Simulation summary

Q: What does r²SCAN give for substitutional P at the Al site of the Σ5 (310)[001] symmetric tilt grain boundary in CsCl-type NiAl (Al-site substitution, d = 1.3 Å from the GB plane, GB area per solute 0.78 nm²) (remark: not checked against measurements)?
A: The segregation energy from a substitutional site in bulk NiAl (negative if bound) is -0.84 eV.

Q: What does GGA-PBEsol give for S substituting for Al at the coincidence interface of NiAl(110) with Ta-terminated WC-type TaN(0001) (one solute atom per 1.51 nm², matched at 13:20 surface cells, rotated by 16.1°, TaN strained by 1.5% and -0.6%) (remark: not checked against measurements; an idealized interface, with no sites tried inside the TaN)?
A: The segregation energy from a substitutional site in bulk NiAl (negative if bound) (most stable site) is -1.88 eV.

Task: estimate the r²SCAN result for Si substitution for Al at the coincidence-lattice interface between NiAl(110) and O-terminated α-quartz SiO2(0001) (solute in place of Al, 1.4 Å away from the interface plane, areal density one solute per 1.74 nm², 15:8 cell matching, rotation angle 30°, SiO2 in-plane strains of 2.9% and 0.8%) (remark: not checked against measurements; an idealized interface, with no sites tried inside the SiO2; the partner has distorted).
Answer: segregation energy from a substitutional site in bulk NiAl (negative if bound) -0.54 eV

Task: estimate the rev-vdW-DF2 result for Al substituting for Ni at the coincidence interface of NiAl(110) with two sheets of graphene (9:20 surface-cell matching with a 30° twist, graphene strained in plane by 0.8% and -1.2%, one antisite per 1.04 nm²) (remark: not checked against measurements; an idealized interface, with no sites tried inside the graphene).
Answer: segregation energy from a substitutional site in bulk NiAl (negative if bound) (most stable site) -1.25 eV

Q: What does r²SCAN give for P substituting for Ni at the coincidence interface of NiAl(110) with bcc Ta(110) (one impurity atom per 0.70 nm², near-coincidence match of 2:3 surface cells, in-plane rotation 0°, misfit accommodated by straining the tantalum 0.1% and 0.1%) (remark: not checked against measurements; an idealized interface, with no sites tried inside the Ta; the solute relaxes over 1 Å off that site)?
A: The segregation energy from a substitutional site in bulk NiAl (negative if bound) (most stable site) is -2.33 eV.

Task: estimate the RPBE result for P_Ni at the NiAl(110)//Ru(0001) CSL interface (one impurity atom per 0.93 nm², near-coincidence match of 8:15 surface cells, in-plane rotation 30°, misfit accommodated by straining the ruthenium -0.2% and -2.2%) (remark: not checked against measurements; an idealized interface, with no sites tried inside the Ru).
Answer: segregation energy from a substitutional site in bulk NiAl (negative if bound) (most stable site) -2.03 eV

Task: estimate the r²SCAN result for Al substituting for Ni at the metastable form of the coincidence interface of NiAl(110) with N-terminated wurtzite AlN(000-1) (substituting on the most open Ni site, one antisite atom per 0.93 nm², matched at 8:11 surface cells, rotated by 12.4°, AlN strained by 3.7% and -2.7%) (remark: not checked against measurements; an idealized interface, with no sites tried inside the AlN; the clean interface may be only metastable).
Answer: segregation energy from a substitutional site in bulk NiAl (negative if bound) -2.62 eV